First-principles data

According to r2SCAN, Pd2Sn8Sb (P1) has a mean Bader basin volume (Pd) of 20.8 Å³, a mean Bader basin volume (Sn) of 26.6 Å³ and a mean Bader basin volume (Sb) of 32.8 Å³. At the r2SCAN+rVV10 level, orthorhombic Ag3Cl6Na (Cmmm) shows a mean Bader basin volume (Na) of 10.6 Å³, a mean Bader basin volume (Ag) of 18.9 Å³ and a mean Bader basin volume (Cl) of 28.9 Å³. At the r2SCAN level, tetragonal In9Sc2Sr (P4/mmm) shows a mean Bader basin volume (Sr) of 18.6 Å³, a mean Bader basin volume (Sc) of 13.6 Å³ and a mean Bader basin volume (In) of 27.4 Å³. According to r2SCAN+rVV10, monoclinic CsInP (C2/m) has a mean Bader basin volume (Cs) of 38.2 Å³, a mean Bader basin volume (In) of 25.4 Å³ and a mean Bader basin volume (P) of 33.6 Å³. At the r2SCAN level, W6Fe7 (R-3m) shows a mean Bader basin volume (W) of 15.7 Å³ and a mean Bader basin volume (Fe) of 11.1 Å³. According to r2SCAN+U, FeTi2O5 (C2/c) has a mean Bader basin volume (Fe) of 9.4 Å³, a mean Bader basin volume (Ti) of 7.0 Å³ and a mean Bader basin volume (O) of 12.6 Å³. According to r2SCAN, cubic CuInNiRh (F-43m) has a mean Bader basin volume (Ni) of 12.5 Å³, a mean Bader basin volume (Rh) of 16.8 Å³, a mean Bader basin volume (Cu) of 11.8 Å³ and a mean Bader basin volume (In) of 14.3 Å³. According to r2SCAN+U, orthorhombic Ca2FeMnO5 (Pnma) has a mean Bader basin volume (Ca) of 11.6 Å³, a mean Bader basin volume (Mn) of 7.6 Å³, a mean Bader basin volume (Fe) of 10.0 Å³ and a mean Bader basin volume (O) of 14.0 Å³. According to r2SCAN, monoclinic Ti4V3 (P21/m) has a mean Bader basin volume (Ti) of 14.5 Å³ and a mean Bader basin volume (V) of 18.6 Å³. At the r2SCAN level, rhombohedral Ca2Ni9Zr (R-3m) shows a mean Bader basin volume (Ca) of 12.1 Å³, a mean Bader basin volume (Zr) of 14.3 Å³ and a mean Bader basin volume (Ni) of 14.0 Å³. At the r2SCAN level, Ca2LaZn (P4mm) shows a mean Bader basin volume (Ca) of 26.8 Å³, a mean Bader basin volume (La) of 43.1 Å³ and a mean Bader basin volume (Zn) of 38.6 Å³. According to r2SCAN+U, trigonal F9Mn2Rb3Sn (P-3m1) has a mean Bader basin volume (Rb) of 25.1 Å³, a mean Bader basin volume (Mn) of 9.8 Å³, a mean Bader basin volume (Sn) of 18.1 Å³ and a mean Bader basin volume (F) of 15.5 Å³.